Computed values

compound & symmetry & method & remark & result & measured \\
\hline
Sr-Mg-Ga compound Sr3MgGa3 & Cmcm & r²SCAN & - & cell volume per atom 29.6 Å3/atom & - \\
TaSbO4 & Cmc2_1 & r²SCAN & - & formation energy relative to the convex hull 57 meV per atom; cohesive energy 6.01 eV/atom; ρ 7.34 g/cc; heat of formation with spin-orbit effects included -2.356 eV/atom & TaSbO4 (stibiotantalite, Pna21): density 7.53 g/cm³ \\
YRuIrGa2 & I-4m2 & r²SCAN & - & second-order elastic constant C11 215 GPa; second-order elastic constant C12 91.1 GPa; second-order elastic constant C13 109 GPa; second-order elastic constant C33 188 GPa; second-order elastic constant C44 21.4 GPa; second-order elastic constant C66 70.6 GPa & - \\
MoBr2Cl3 & P-1 & r²SCAN+U+rVV10 shifted to the HSE06 gap & - & n at 589 nm along the indicatrix axis 16° from the crystallographic c axis 1.84; n (λ = 589 nm, E at 37° to a) 2.32; n (λ = 589 nm, E at 10° to b) 3.12 & - \\
Ca2Sc4P3O2 & I4/mmm & r²SCAN & metallic, and in good metals electrons carry most of the heat & Pugh ratio (K/G) 1.71; longitudinal speed of sound 7.33 km s⁻¹; shear-wave speed cs 4.20 km s⁻¹; Debye velocity 4.67 km s⁻¹; Debye temp. 532 K; minimum lattice thermal conductivity κ_min 1.3 W/mK & - \\
BaGaGeH & P3m1 & r²SCAN shifted to the HSE06 gap & - & long-wavelength refractive index 3.74; optical dielectric constant 14.0; index of refraction at 589 nm 4.22; zero-frequency electronic birefringence Δn(0) 0.754; birefringence value (Δn) at λ = 589 nm 0.521; direct optical absorption onset E_onset at 1 μm⁻¹ 0.90 eV & - \\
MgTe (magnesium telluride) & R-3m & r²SCAN+rVV10 & elastically unstable & second-order elastic constant C11 48.6 GPa; second-order elastic constant C12 26.5 GPa; second-order elastic constant C13 2.5 GPa; second-order elastic constant C33 16.8 GPa; second-order elastic constant C44 -2.5 GPa; second-order elastic constant C14 -0.5 GPa & - \\
YMoGe3 (yttrium molybdenum germanide) & P6_3/mmc & r²SCAN & - & formation energy -0.36 eV/atom & - \\
C18H14N2S4 & P2_1/c & r²SCAN+rVV10 & - & calculated Eg 2.37 eV & - \\
La-In-Sn compound La3In2Sn & P-3m1 & r²SCAN & - & ε2^inter(3 eV) 11; ε2^inter(5 eV) 6.5 & - \\
SrDyAgSe3 (strontium dysprosium silver selenide) & P2_1/m & r²SCAN+rVV10 shifted to the HSE06 gap & - & long-wavelength refractive index 2.55; optical dielectric constant 6.49; index of refraction at 589 nm 2.79; zero-frequency electronic birefringence Δn(0) 0.027; birefringence value (Δn) at λ = 589 nm 0.118; direct optical absorption onset E_onset at 1 μm⁻¹ 2.29 eV & - \\
Y6Au2Se (yttrium gold selenide) & P2_1/c & r²SCAN & - & average QTAIM charge of Y 1.21 e; average QTAIM charge of Au -2.77 e; average QTAIM charge of Se -1.70 e & - \\
Mg-Pd-Au compound MgPd3Au12 & P4/mmm & r²SCAN & - & DOS at EF with SOC 0.33 per eV per atom & - \\
Sr2Pt2Zn & C2/c & r²SCAN & - & unscreened free-carrier plasma energy ħω_p 3.03 eV; smallest principal Drude plasma energy ħω_p 2.52 eV; lowest plasmon frequency 9.44 eV; localised surface plasmon Q factor (−ε1/ε2) for 633 nm light 0.03; solar-weighted absorptance of an optically thick sample 47 %; daylight transmission at 10 nm thickness 35 % & - \\
Pd-Au compound PdAu6 & P4/mmm & r²SCAN & - & formation energy -0.01 eV/atom & - \\
Y3InC3 (yttrium indium carbide) & Pmma & r²SCAN & - & avg. Im ε_inter for λ from 800 to 2500 nm 18 & - \\